Simulation summary

crystal & space group & case & functional & closest H-Ta contact [Å] & off-center displacement of H from the vacancy at the nearest ideal Ta site [Å] \\
\hline
Ta & P42/mnm & H at a vacancy trap site, lowest-energy Ta site, H coordinated by 4 Ta & r²SCAN & 2.00 & 1.56 \\